DFT results

[revTPSS] hexagonal trisodium antimonide: calculated least direct gap = 0.56 eV; vs expt.: band gap = 1.1 eV (hexagonal, Na3As type, n-type)
[r²SCAN with HSE06 band edges] MgGeTeO6 (P-31c), Mg vacancy, in equilibrium with the phases into which the crystal would decompose: formation energy with Fermi level at valence band top (charge +3) = 3.35 eV
[r²SCAN] AuTiS2 (gold titanium sulfide) (R-3m), gold-197 Mössbauer spectra: quadrupole splitting (Au) = -3.92 mm/s, field gradient Vzz (Au) = -37.0 ×10²¹ V/m², field gradient's asymmetry (Au) = 0.00
[r²SCAN + spin-orbit coupling] intermetallic Mg7Ti (Fm-3m): magnetic anisotropy constant = 0.0005 MJ/m³, magnetic anisotropy energy = 0.0005 meV per magnetic atom
[r²SCAN+U] Mn3In2O8 (manganese indium oxide) (P-1): volume = 11.4 Å³/atom
[r²SCAN] intermetallic Ni3Pt2 (R-3m): field gradient Vzz (Pt) = 6.64 ×10²¹ V/m², field gradient's asymmetry (Pt) = 0.00
[HSE] K2Fe2Br7 (potassium iron bromide) (P-1): calculated band gap = 2.10 eV
[r²SCAN + spin-orbit coupling] VCrC (P3m1): magnetic anisotropy constant = 0.050 MJ/m³, magnetic anisotropy energy = 0.0096 meV per magnetic atom
[r²SCAN] intermetallic Ni2RuIr (I-4m2): quadrupole coupling size (Ir) = 56.5 MHz, highest NQR line (Ir) = 28.3 MHz
[r²SCAN with HSE06 band edges] Mg6TiO8 (magnesium titanium oxide) (Fm-3m), point defect Nb_Ti, in the growth that favours it most (remark: further charges may be stable): formation energy with Fermi level at valence band top (charge +1) = -2.95 eV, formation energy with Fermi level at valence band top (charge 0) = 1.58 eV
[HSE06 + spin-orbit coupling] MgZn4Te5 (P3m1), holes: Seebeck coefficient at 300 K (doping 1e+18 per cm³) = 360 μV/K, Seebeck coefficient at 300 K (doping 1e+19 per cm³) = 180 μV/K, Seebeck coefficient at 300 K (doping 1e+20 per cm³) = 105 μV/K, Seebeck coefficient at 300 K (doping 1e+21 per cm³) = 28 μV/K
[r²SCAN + spin-orbit coupling] Ni5Pt2Sb (Fmmm): magnetic anisotropy constant = 7.84 MJ/m³, magnetic anisotropy energy = 1.0 meV per magnetic atom, magnetic anisotropy field = 58 T, magnetic hardness parameter = 9.30, bound on the energy product = 23 kJ/m³
[r²SCAN with HSE06 band edges] Ga2AsSb(001) contacted by Au3In (remark: this method failed its lab check): electron barrier = 0.25 eV, hole barrier = 0.17 eV
[r²SCAN + spin-orbit coupling] ScFe3Ge2 (scandium iron germanide) (P6_3/mmc): magnetic anisotropy constant = 0.27 MJ/m³, magnetic anisotropy energy = 0.050 meV per magnetic atom, magnetic anisotropy field = 0.79 T, magnetic hardness parameter = 0.67, bound on the energy product = 149 kJ/m³
[r²SCAN] LaIrSe3 (lanthanum iridium selenide) (Pnma): quadrupole coupling size (Ir) = 177 MHz, highest NQR line (Ir) = 94.1 MHz
[r²SCAN] intermetallic La6IrAg2 (P2_1/c): field gradient Vzz (Ir) = -9.65 ×10²¹ V/m², field gradient's asymmetry (Ir) = 0.76, quadrupole coupling size (Ir) = 190 MHz, highest NQR line (Ir) = 104 MHz
[r²SCAN with HSE06 band edges] barium metaniobate (Pbam), point defect Pm_Ba, in the growth that favours it most (remark: further charges may be stable): formation energy with Fermi level in mid gap = -0.58 eV
[r²SCAN+U] Dy2Co(SO4)2(TeO3)2 (P-1), at 300 K: four phonon percent of heat carrying phonons scattering = 8, tunnelling percent of conductivity = 12
[HSE06 + spin-orbit coupling] VFe4AlSi2 (vanadium iron aluminum silicide) (R-3m), n-type conduction: Seebeck coefficient at 300 K (doping 1e+18 per cm³) = -697 μV/K, Seebeck coefficient at 300 K (doping 1e+19 per cm³) = -499 μV/K, Seebeck coefficient at 300 K (doping 1e+20 per cm³) = -306 μV/K, Seebeck coefficient at 300 K (doping 1e+21 per cm³) = -148 μV/K
[r²SCAN shifted to the HSE06 gap] Ag5In2F12 (silver indium fluoride) (C2/m): direct absorption at 589 nm = 14 per μm
[r²SCAN] Ca5SeS4 (C2/m): hole polaron mass = 1.1 m_e
[r²SCAN+rVV10] RbLaHgCl6 (rubidium lanthanum mercury chloride) (P-31c): field gradient Vzz (Hg) = -1.59 ×10²¹ V/m², field gradient's asymmetry (Hg) = 0.00, quadrupole coupling size (Hg) = 14.9 MHz, highest NQR line (Hg) = 7.45 MHz
[r²SCAN + spin-orbit coupling] intermetallic FeCo5Pt12 (Cmmm): magnetic anisotropy constant = 0.19 MJ/m³, magnetic anisotropy energy = 0.049 meV per magnetic atom
[r²SCAN] intermetallic PdAu2Sn6 (C2/m): quadrupole coupling size (Au) = 62.8 MHz, highest NQR line (Au) = 31.5 MHz